formula & symmetry & case & theory & remark & substitutional energy [eV] \\
\hline
In6Al2P5As3 & P1 & N on the P site (site 3 of 5), on 1 of 10 sublattice sites & r2SCAN+D3(BJ)-ATM & doubtful: it includes the strain energy of another functional's geometry & 1.15 \\
PdAu2Sn3 & R-3c & Ag on the Pd site, on 1 of 4 sublattice sites & WC & doubtful: it includes the strain energy of another functional's geometry & 1.04 \\
Ta2Ru3Co3 & P4mm & Pt on the Co site (next to 4 Co, 4 Ru and 4 Ta), on 1 of 12 sublattice sites & PBEsol & - & -0.95 \\
tetragonal strontium hafnium oxide & I4/mcm & Ti on the Sr site, on 1 of 8 sublattice sites & SCAN+rVV10 & doubtful: it includes the strain energy of another functional's geometry & 3.95 \\
Ba2Pt3AuGa4 & P-4m2 & Al on the Pt site (4-fold site), on 1 of 12 sublattice sites & N12 & doubtful: it includes the strain energy of another functional's geometry & 0.86 \\
Hf3Sn2S2Se8 & P-3m1 & Ga on the Sn site, on 1 of 6 sublattice sites & HSE06+D3(BJ) & doubtful: it includes the strain energy of another functional's geometry & 0.81 \\
LuAlO3 (lutetium orthoaluminate) & Imma & Ge on the Al site, on 1 of 8 sublattice sites & HSE06 & doubtful: it includes the strain energy of another functional's geometry & 7.71 \\
TaNbNi2Al4 & Cm & Sn on the Ta site, on 1 of 4 sublattice sites & r2SCAN+SOC & doubtful: it includes the strain energy of another functional's geometry & 0.99 \\